Formula; Symmetry; System; Functional; Remark; Substitution energy [eV]
NiAs-type AlAs; P63/mmc; N substituting for As, 1 in 24; LDA; doubtful: it includes the strain energy of another functional's geometry; -0.42
half-Heusler AlLiSi; -; silicon-site antimony (SbSi), 1 of 16 replaced; optB86b-vdW; doubtful: it includes the strain energy of another functional's geometry; 0.43
ordered Mg0.2Zn0.8Te; I-4m2, no. 119; zinc-site gallium (GaZn) (site 1 of 2), 1 of 12 replaced; LDA; doubtful: it includes the strain energy of another functional's geometry; 0.83
Co6NbTi5; C2/m, no. 12; cobalt-site iron (FeCo) (next to 5 Co, 2 Nb and 6 Ti), 1 of 12 replaced; PET-OMat-S (machine-learned potential); -; 0.21
bridgmanite (MgSiO3); -; oxygen-site hydrogen (HO) (4-fold site), 1 of 24 replaced; LDA; doubtful: it includes the strain energy of another functional's geometry; 7.50
Cd3HgTe4; Amm2; Ag substituting for Hg, 1 in 4; LDA; doubtful: it includes the strain energy of another functional's geometry; 0.61
Cu8Ni3Pt5; C2/m, no. 12; platinum-site palladium (PdPt) (site 1 of 3), 1 of 15 replaced; PET-OMat-S (machine-learned potential); -; 0.19
RuSc6Te2; P31m, no. 157; scandium-site yttrium (YSc) (11-fold site), 1 of 18 replaced; r²SCAN; -; -0.25